First-principles data

HSE06 predicts that Hf2Nb2CN3 (Pmmm, No. 47) (remark: doubtful: it includes the strain energy of another functional's geometry) has a formation enthalpy of -1.32 eV atom⁻¹.
RPA@r2SCAN gives Ti2NiPd (P4mm, No. 99) a formation enthalpy of -0.39 eV atom⁻¹.
LAK predicts that CdBeSeTe (P3m1, No. 156) (remark: doubtful: it includes the strain energy of another functional's geometry) has a formation enthalpy of -0.52 eV atom⁻¹.
AM05 gives TiAg2 (Cmcm) (remark: not the ground state; doubtful: it includes the strain energy of another functional's geometry) a formation enthalpy of 0.02 eV atom⁻¹.
WC gives Ag2CuIn (F-43m) a formation enthalpy of 0.03 eV atom⁻¹.
PBEsol predicts that AgNi2In (P63/mmc, No. 194) has a formation enthalpy of 0.07 eV atom⁻¹.
vdW-DF2 predicts that ordered In0.25Ga0.25Al0.5Sb (I-4, No. 82) has a formation enthalpy of -0.25 eV atom⁻¹.
PET-OMat-S (machine-learned potential) predicts that Ti2CoS3 (P6322, No. 182) (remark: not the ground state) has a formation enthalpy of -1.02 eV atom⁻¹.
optB88-vdW gives NbPt2S3Se3 (Cm, No. 8) (remark: doubtful: it includes the strain energy of another functional's geometry) a formation enthalpy of -0.56 eV atom⁻¹.
r2SCAN+rVV10 gives ordered ZrS0.5Se1.5 (P-1, No. 2) a formation enthalpy of -1.64 eV atom⁻¹.
PBEsol predicts that Mg4IrCu (I422) has a formation enthalpy of -0.24 eV atom⁻¹.
r2SCAN predicts that Nd3SrN (Pm-3m, No. 221) (remark: doubtful: the run may have ended in a false, metastable or unconverged electronic or spin state) has a formation enthalpy of -0.15 eV atom⁻¹.
BEEF-vdW gives ordered In0.5Al0.5P (Pmmn, No. 59) a formation enthalpy of -0.11 eV atom⁻¹.
LDA gives CuAlSTe (Cc, No. 9) a formation enthalpy of -0.54 eV atom⁻¹.
r2SCAN+D3(BJ) gives Ca2CdI6 (C2/m, No. 12) a formation enthalpy of -1.72 eV atom⁻¹.
LDA predicts that Zn3HgTe4 (R3m) (remark: doubtful: it includes the strain energy of another functional's geometry) has a formation enthalpy of -0.18 eV atom⁻¹.